DFT results

La₂C₂N₄ClF (Pm); PET-MAD-S 1.6 (machine-learned potential) (remark: doubtful: the cell and its end members may not have kept one structure); mixing energy relative to LaCN₂F and LaCN₂Cl in the P21/m structure: 38.18 meV/atom